We ran PBEsol on orthorhombic calcium magnesium yttrium oxide (CaMgY₄O₈) (space group Amm2, no. 38) and found that its highest Γ-point phonon frequency of the simulation cell is 594.7 cm^-1.

When Ga2Te2Se (space group Cm) is calculated with rVV10, the highest Γ-point phonon frequency of the simulation cell is 237.0 cm^-1.

When NiCu (space group C2/m) is calculated with SevenNet-0 (machine-learned potential), the highest Γ-point phonon frequency of the simulation cell is 238.2 cm^-1.

When tetragonal potassium sodium zinc phosphide (KNaZn₂P₂) (space group P4mm, no. 99) is calculated with PBEsol, the highest Γ-point phonon frequency of the simulation cell is 290.7 cm^-1.

We ran r2SCAN on orthorhombic ordered InAs₀.₈P₀.₂ (space group Imm2, no. 44) and found that its highest Γ-point phonon frequency of the simulation cell is 311.7 cm^-1.

When BaGeO3 (space group P212121) is calculated with r2SCAN, the highest Γ-point phonon frequency of the simulation cell is 809.4 cm^-1.

When monoclinic sodium silver titanium fluoride (NaAg₂TiF₇) (space group Cm, no. 8) is calculated with PET-MAD-S 1.6+D3(BJ) (machine-learned potential), the highest Γ-point phonon frequency of the simulation cell is 548.6 cm^-1.

When CdZn2OTe2 (space group Imm2) is calculated with r2SCAN, the highest Γ-point phonon frequency of the simulation cell is 363.9 cm^-1.

When tetragonal BaSr₃AsBiO (space group I4mm, no. 107) is calculated with HSE06, the highest Γ-point phonon frequency of the simulation cell is 287.1 cm^-1 and the enthalpy of mixing ΔH_mix from the I4mm end members Sr₄AsBiO and Ba₄AsBiO is -11.04 meV per atom.

When orthorhombic magnesium hafnium oxide (MgHfO₃) (space group Cmcm, no. 63) is calculated with PBEsol, the highest Γ-point phonon frequency of the simulation cell is 689.3 cm^-1.

We ran r2SCAN+D3(BJ)-ATM on Na2H2ClF3 (space group Pm) and found that its highest Γ-point phonon frequency of the simulation cell is 2150 cm^-1 and its enthalpy of mixing ΔH_mix from the Pnnm end members NaHF₂ and NaHCl₂ is 33.24 meV per atom.

When tetragonal cesium barium strontium chloride (Cs₂BaSrCl₆) (space group P4/m, no. 83) is calculated with BEEF-vdW, the highest Γ-point phonon frequency of the simulation cell is 218.9 cm^-1.